Compound; Case; Method; Remark; C_Q(¹⁷O) [MHz]
amorphous In-Zn oxide (In:Zn = 1:5); "O atom (bonded to 5 Zn; to 4 Zn without the defect; 3.59 Å from the defect) at interstitial H (charge +1; as a hydroxyl; nearest metals Zn at 2.4 Å, Zn at 2.4 Å, Zn at 2.5 Å, Zn at 2.8 Å and Zn at 2.8 Å)"; HSE06 on r2SCAN geometries; "such values missed their lab check; a learned potential made the glass; the sign means little, as η is near 1"; -2.74